According to r2SCAN+rVV10, against HSE06's band edges, H in an interstitial position (H<sub>i</sub>) in In2 Mg1 S4 [Fd-3m, no. 227] has a donor level of interstitial hydrogen below the conduction-band minimum of 0.52 eV, an acceptor ionization energy ΔE<sub>A</sub> from the valence band edge of 2.23 eV and a deepest defect energy level (above the VBM or below the CBM, whichever is closer) of 0.52 eV. At the r2SCAN+rVV10, against HSE06's band edges level, H in an interstitial position (H<sub>i</sub>) in O10 Sb1 Ta1 V2 [P2<sub>1</sub>/c, no. 14] shows a donor level of interstitial hydrogen below the conduction-band minimum of 1.00 eV and a deepest defect energy level (above the VBM or below the CBM, whichever is closer) of 1.00 eV. According to r2SCAN, against HSE06's band edges, H in an interstitial position (H<sub>i</sub>) in O5 Pb2 S1 [C2/m, no. 12] has a donor level of interstitial hydrogen below the conduction-band minimum of 1.22 eV, an acceptor ionization energy ΔE<sub>A</sub> from the valence band edge of 3.08 eV and a deepest defect energy level (above the VBM or below the CBM, whichever is closer) of 1.22 eV. According to r2SCAN, against HSE06's band edges, a native H interstitial (H<sub>i</sub>) in H6 Mg2 Ru1 [Fm-3m, no. 225] has a donor level of interstitial hydrogen below the conduction-band minimum of 0.88 eV, an acceptor ionization energy ΔE<sub>A</sub> from the valence band edge of 3.65 eV and a deepest defect energy level (above the VBM or below the CBM, whichever is closer) of 0.88 eV. According to r2SCAN, against HSE06's band edges, H in an interstitial position (H<sub>i</sub>) in S3 Sc1 Y1 [Pnma, no. 62] has a donor level of interstitial hydrogen below the conduction-band minimum of 0.92 eV, an acceptor ionization energy ΔE<sub>A</sub> from the valence band edge of 1.84 eV and a deepest defect energy level (above the VBM or below the CBM, whichever is closer) of 0.92 eV. At the r2SCAN, against HSE06's band edges level, H in an interstitial position (H<sub>i</sub>) in Al2 Ba1 S4 [Cccm, no. 66] shows a donor level of interstitial hydrogen below the conduction-band minimum of 2.20 eV, an acceptor ionization energy ΔE<sub>A</sub> from the valence band edge of 2.63 eV and a deepest defect energy level (above the VBM or below the CBM, whichever is closer) of 2.20 eV. According to r2SCAN+rVV10, against HSE06's band edges, a native H interstitial (H<sub>i</sub>) in Be1 H4 Na2 [P2<sub>1</sub>/m, no. 11] has a donor level of interstitial hydrogen below the conduction-band minimum of 2.21 eV, an acceptor ionization energy ΔE<sub>A</sub> from the valence band edge of 3.50 eV and a deepest defect energy level (above the VBM or below the CBM, whichever is closer) of 2.21 eV. According to r2SCAN, against HSE06's band edges, H in an interstitial position (H<sub>i</sub>) in Al2 S4 Zn1 [Fd-3m, no. 227] has a donor level of interstitial hydrogen below the conduction-band minimum of 1.13 eV, an acceptor ionization energy ΔE<sub>A</sub> from the valence band edge of 2.30 eV and a deepest defect energy level (above the VBM or below the CBM, whichever is closer) of 1.13 eV. At the r2SCAN+rVV10, against HSE06's band edges level, H in an interstitial position (H<sub>i</sub>) in Br1 Cd1 Cl1 [Pnma, no. 62] shows a donor level of interstitial hydrogen below the conduction-band minimum of 0.76 eV, an acceptor ionization energy ΔE<sub>A</sub> from the valence band edge of 3.03 eV and a deepest defect energy level (above the VBM or below the CBM, whichever is closer) of 0.76 eV. According to r2SCAN+rVV10, against HSE06's band edges, H in an interstitial position (H<sub>i</sub>) in Cl3 In1 [R-3c, no. 167] has a donor level of interstitial hydrogen below the conduction-band minimum of 0.26 eV, an acceptor ionization energy ΔE<sub>A</sub> from the valence band edge of 3.41 eV and a deepest defect energy level (above the VBM or below the CBM, whichever is closer) of 0.26 eV. According to r2SCAN, against HSE06's band edges, H in an interstitial position (H<sub>i</sub>) in Hf1 O4 Rb4 [P-42<sub>1</sub>c, no. 114] has a donor level of interstitial hydrogen below the conduction-band minimum of 1.18 eV, an acceptor ionization energy ΔE<sub>A</sub> from the valence band edge of 3.28 eV and a deepest defect energy level (above the VBM or below the CBM, whichever is closer) of 1.18 eV. According to r2SCAN, against HSE06's band edges, H in an interstitial position (H<sub>i</sub>) in spinel CaY<sub>2</sub>S<sub>4</sub> has a donor level of interstitial hydrogen below the conduction-band minimum of 0.84 eV, an acceptor ionization energy ΔE<sub>A</sub> from the valence band edge of 2.69 eV and a deepest defect energy level (above the VBM or below the CBM, whichever is closer) of 0.84 eV.